DFT results

According to r2SCAN, Ge2 O6 Sn1 Ti1 (Pmm2) has a computed lowest direct band-gap energy E_dir of 2.305 eV.
According to r2SCANh, Al1 In3 P2 Sb2 (Amm2) (cell parameters taken from In₃AlAs₂P₂) has a computed lowest direct band-gap energy E_dir of 1.042 eV.
At the HSE06@PBE level, Al2 Ga1 Lu1 O6 (R3) shows a computed lowest direct band-gap energy E_dir of 5.710 eV.
At the PBE+D3(BJ) level, chalcopyrite copper gallium disulfide (I4̄2d) shows a computed lowest direct band-gap energy E_dir of 0.710 eV. As measured, it has a band gap of 2.5 eV (chalcopyrite, 298 K, direct).